First-principles data

B2GP-PLYP-D3(BJ)//ωB97X-D3(BJ) gives the gas-phase dissociative electron attachment e⁻ + W(CO)4(NCMe) → W(CO)4⁻ + MeCN (NCMe: acetonitrile) (remark: not checked against measurements) a thermochemical threshold at 0 K of -0.32 eV.
DFT-r2SCAN gives an O vacancy with one H inside, in amorphous InZnO (cation ratio In:Zn = 5:1) (Fermi energy set to the CBM, with respect to ½O2 and ½H2) (remark: a learned potential made the glass; not checked against measurements; some of its traps are shallow in r2SCAN, and may ionise in a larger cell; at some sites another trap is over 1 eV lower) a formation energy spread (1σ) over sites at charge -1 of 0.55 eV.